formula & space group & theory & remark & formation energy referenced to the Ccce phases of AuSn$_4$ and InSn$_4$ [meV atom⁻¹] \\
\hline
InAuSn8 & C222 & DFT-PBE & doubtful: the cell and its end members may not have kept one structure & -2.055 \\